DFT results

ωB97X-D3(BJ) predicts that the transition state of the gas-phase reaction HfCp2Cl2 + cyclo[NHSiH2NHSiH2] → Hf(NHSiH2NHSiH2(cyclo[CHCHCHCHCH]))CpCl2 (singlet path; second reactant: a molecular model of a silazane ring of two Si; surface modeled: silicon nitride) (remark: another of the model's groups binds in the highest saddle, which may lie too low) has a C-Si Mayer bond order (additional bond between the two reactants) of 0.36 and a total Hirshfeld charge on the first reactant's atoms of -0.01 e.